First-principles data

## diamond cubic elemental silicon (Fd-3m), gold on a lattice site neighboring tin on a lattice site, 0 charge state, S = 1/2, symmetry close to Cs
r²SCAN on HSE06 geometries results
summed spin population Σρ(Au): 0.16 electrons
summed spin population Σρ(Si): 0.83 electrons
summed spin population Σρ(Sn): 0.01 electrons

## a free-standing (100) film of 8 cation layers cut from tetragonal (P42/nmc) Hf0.5Zr0.5O2, indexed on a 3.6 × 3.6 × 5.2 Å cell, Hf and Zr in alternate planes, at -3% biaxial strain, bare
r²SCAN+rVV10 results
remark: not checked against measurements; the film left that phase as it relaxed, and what it became depends on the search
abs(E<sub>vac</sub>(top face) − E<sub>vac</sub>(bottom face)): 0.00 eV

## cerium-doped HfO<sub>2</sub> in the polar Pca2_1 phase, Ce on 12.5% of cation sites, epitaxially strained to the (111) plane of the polar phase at -2% biaxial strain, in its own lowest-energy orientation, single Hf<sub>28</sub>Ce<sub>4</sub>O<sub>64</sub> SQS
GGA-PBEsol results
remark: not checked against measurements
energy above the polar Pca2_1 film: -0.4 meV per formula unit

## reaction Ru(C6H6)(chd)* + O* → Ru(C6H6)* + cyclo[CH(O)CH2CH2CHCHCH]* on Ru(10-15), chd: 1,3-cyclohexadiene
harmonic transition-state theory on rev-vdW-DF2 results
remark: this method missed its lab check on barriers; an adsorbate's ring lies on the surface, and has nearly left its metal; only an estimate, as no saddle converged
log10 of the forward rate constant in s⁻¹ at 200 °C, per site at unit coverages: -7.9
log10 of the forward rate constant in s⁻¹ at 300 °C, per site at unit coverages: -4.1
log10 of the forward rate constant in s⁻¹ at 400 °C, per site at unit coverages: -1.4

## the aqueous cleavage of the Ta-O bond of TaO(OH)2-OTaO(OH)2 (a cluster model of Ta2O5) by HF2⁻ with NH4⁺, 3 further explicit waters, etchant at 1 mol/L, its parts already together, a path on which the metal first binds the new group
PBE0-D3(BJ)/SMD//B3LYP-D4 results
remark: this method missed its lab check; the change with temperature is unreliable; rough, as its top isn't a saddle; the metal has fewer neighbors than in many solids, so may react far more easily than its film; the metal may hold too few waters; ωB97M-V's barriers on metals are below measured ones; forms with a further bridge, which can be much lower, were left out
decadic logarithm of the Eyring–Polanyi rate per bond in s⁻¹ at 80 °C with the pre-formed etchant complex at 1 mol dm⁻³: 4.8

## a (001) superlattice of perovskite SrTiO3 and CaTiO3, 3 and 1 cation planes in turn, stress-free, space group Pmc21, pseudocubic axes a ≤ b, single domain at 0 K and fixed strain
GGA-PBEsol results
remark: the same calculation in r2SCAN+rVV10 missed its lab check; the cell is polar, so this may be a frozen ferroelectric's response; omits the quantum motion that keeps real SrTiO3 non-polar
relative permittivity perpendicular to the layers, evaluated between ±1 MV/cm: 210
induced polarization perpendicular to the layers at E = 1 MV/cm: 18.54 μC/cm²
energy stored per unit volume at 1 MV/cm along the layer normal: 6.10 J/cm³

## F on O's site in amorphous In-Ga-Zn oxide (In:Ga:Zn = 3:2:1), at an O site originally bonded to Ga at 1.85 Å, Ga at 1.88 Å, In at 2.20 Å
HSE06 (relaxed in HSE06) results
remark: a learned potential made the glass; not checked against measurements; one site in one model
Fermi level, counted upwards from the conduction band minimum, at which the ion takes two electrons and parts into a neutral O vacancy and a distant ion (charge +1): 0.60 eV

## bare ZrN(100), ordered monolayer of the phosphonic acid C12H27O3P (R-PO(OH)2 → RPO3H* + ½ H2, R = dodecyl), 3.18 molecules per nm², 1 per cell
optB88-vdW on rev-vdW-DF2 geometries results
remark: not checked against measurements
ΔE<sub>rxn</sub> per molecule (vs uncoated surface + gas, negative if favourable): -5.38 eV

## rutile tin(IV) oxide (P4<sub>2</sub>/mnm), niobium replacing tin neighboring zinc replacing tin, charge +1, spin 1, about C1 symmetry, nucleus: Sn with 6 O at 2.02 to 2.20 Å, 4.93 Å from the atom with the most spin
HSE results
remark: the isotropic part lacks core polarization
isotropic ¹¹⁹Sn hyperfine coupling constant A<sub>iso</sub>: 68.0 MHz
A<sub>dip</sub>(¹¹⁹Sn) (A∥ = A<sub>iso</sub> + 2A_dip): 3.04 MHz

## hydroxylated m-HfO<sub>2</sub>(-111) with terminal and bridging OH coverages of 2.3 and 2.3 nm⁻², Sn atom (in C4H12N2Sn; bonded to 2 N, and to 2 O of the surface) of the adsorbed product of the step O-H* + O-Sn(NMe2)3* → (O)2Sn(NMe2)2* + HNMe2 (earlier: Sn(NMe2)4 binds at O-H and loses NMe2 as HNMe2), surface concentration Γ = 0.76 nm⁻²
PBEsol ΔSCF on r²SCAN+rVV10 geometries results
remark: its lab check passed, but had no case like this; its calibration, in a metal, may not carry over; the product may have lower forms
Sn 3d5/2 BE (vs. E<sub>vac</sub> of the adsorbate-free surface, one-point calibration to experiment): 491.61 eV

## C-type yttrium sesquioxide, zirconium replacing yttrium neighboring an yttrium monovacancy, charge -1, spin 1/2, on the Y site with 6 O at a mean 2.28 Å and the Y site with 6 O at a mean 2.28 Å, about C1 symmetry, nucleus: Y with 6 O at 2.20 to 2.37 Å, 2.28 Å from the atom with the most spin
HSE results
remark: this charge is never the stable one; the isotropic part lacks core polarization
⁸⁹Y hyperfine A-tensor eigenvalue of smallest magnitude: 7.28 MHz
intermediate-magnitude principal value of the ⁸⁹Y hyperfine tensor: 7.63 MHz
largest-magnitude principal value of the ⁸⁹Y hyperfine tensor: 7.92 MHz

## dissociation of adsorbed CH<sub>3</sub>OH into adsorbed CH<sub>3</sub> and OH on the (101) surface of θ-CuAl<sub>2</sub>, Al/Cu-terminated
r²SCAN+rVV10//rev-vdW-DF2 results
remark: the same calculation in rev-vdW-DF2 missed its lab check
reaction barrier measured from the adsorbed reactant: 1.15 eV
E<sub>TS</sub> relative to the gas-phase reactant: 0.31 eV

## wurtzite aluminium nitride, calcium replacing aluminum neighboring sulfur replacing nitrogen, charge +1, spin 1/2, about Cs symmetry, nucleus: Al with 4 N at 1.86 to 1.90 Å, 1.9 Å from the atom with the most spin, mean of 2 alike
r²SCAN on HSE06 geometries results
remark: the isotropic part lacks core polarization
a<sub>iso</sub>(²⁷Al): -25.6 MHz
²⁷Al anisotropic hyperfine constant b (A∥ = a + 2b): 0.50 MHz

## antipolar orthorhombic Pbca ZrO<sub>2</sub> with an indium cation fraction of 6.25% and a compensating oxygen-vacancy concentration of 1.56% of O sites, epitaxially strained to the (001) plane of the polar phase at 0% biaxial strain, in its own lowest-energy orientation, single Zr<sub>30</sub>In<sub>2</sub>O<sub>63</sub> SQS
GGA-PBEsol results
remark: not checked against measurements
energy above the polar Pca2_1 film: -7.5 meV per formula unit

## hydroxylated α-Al2O3(0001), with 15.3 bridging OH per nm², reaction O-H* + Mg(EtCp)2 → O-Mg(EtCp)* + EtCpH (first ligand exchange), 1.37 nm² cell
HSE06-D3(BJ)//r²SCAN+rVV10 results
remark: not checked against measurements
reaction energy from separated reactants to separated products: -1.52 eV
energy of the separated products relative to the separated reactants for the best site identified: -1.64 eV
ΔE (separated reactants → adsorbed products, before desorption): -2.23 eV
ΔE for desorption of the volatile product: 0.71 eV

## HCOO on the (110) surface of molybdenum precovered with 2.9 (CH<sub>3</sub>)<sub>3</sub>CN species per nm², supercell area of 1.75 nm²
r²SCAN+rVV10//rev-vdW-DF2 results
remark: the same calculation in rev-vdW-DF2 missed its lab check on clean surfaces; the clean surface's cell may differ in width
change in adsorbate binding energy from the clean surface (positive = weakened, negative = strengthened): 0.15 eV